Computed values

Crystal, Space group, Method, Remark, ΔE_mix vs. Pmn21 Ag3PS4 and Pmn21 Ag3PTe4 [meV/atom]
Ag3PTe2S2, Pc, PBEsol+D3, doubtful: it includes the strain energy of another functional's geometry, 29.24
ordered Ag3PTe0.5S3.5, Pm, r2SCAN, -, 17.31